Within r2SCAN + SOC, electrons in BaBAsO5 [P3121] is found to have a Seebeck coefficient α for a doping density of 1e+18/cm³ at 300 K of -414 uV/K, a Seebeck coefficient α for a doping density of 1e+19/cm³ at 300 K of -222 uV/K and a Seebeck coefficient α for a doping density of 1e+20/cm³ at 300 K of -74 uV/K.
Within DFT-r2SCAN, IrZnAsO6 [No. 163] (600 K) is found to have an intragrain lattice thermal conductivity along a for a grain size of 100 nm of 3.3 W/m-K, a phonon thermal conductivity in the b direction inside one 100 nm grain of 3.3 W/m-K and a grain-interior phonon thermal conductivity parallel to c at 100 nm grain size of 1.7 W/m-K.